DFT results

Compound  Symmetry  Method  Shortest S–X distance (X in the first shell) [Å]  Longest S–X distance (X = first-shell neighbor) [Å]
Mo3 S2 Se2 Te2  Cm  r2SCAN+rVV10  2.412  2.428
Ba1 Ge1 S4 Sr1  P2₁/m  HSE06  2.193  2.214
Ag1 Ni2 S4  P2/m  r2SCAN  2.182  2.779
pavonite (AgBi₃S₅)  -  r2SCAN  2.545  3.028
Pb7 S1 Te6  C2/m  r2SCAN  3.061  3.074